Simulation summary

Within PBEsol, Pd8CuIn2 [C2/m] is found to have an electronic density of states near the Fermi level (within about 0.4 eV) of 0.665 states/eV per atom, a shear modulus (VRH average) of 50.97 GPa, a VRH Young's modulus of 139.2 GPa, a VRH Poisson's ratio of 0.366, a longitudinal sound velocity v_l (polycrystalline) of 4.594 km s⁻¹ and a transverse wave speed c_T in a polycrystalline solid of 2.115 km s⁻¹.
Within SCAN+rVV10, Ag5InSn [P4/mmm] is found to have an electronic density of states near the Fermi level (within about 0.4 eV) of 0.363 states/eV per atom.
A neutral bismuth-on-uranium antisite defect in BiUTe [P4/nmm] (24-atom host supercell) was studied in PBEsol+SOC, where its electronic density of states near the Fermi level (within about 0.4 eV) equals 1.722 states/eV per atom, its total spin magnetic moment of the cell equals 14.91 μB, its maximum local spin moment equals 2.053 μB and its maximum magnitude of the site-projected orbital moment equals 3.336 μB.
Within TPSS, FeCrLa2B8 [Amm2] is found to have an electronic density of states near the Fermi level (within about 0.4 eV) of 0.251 states/eV per atom, a spin polarization near the Fermi level of 34.41 % and a maximum local spin moment of 1.691 μB.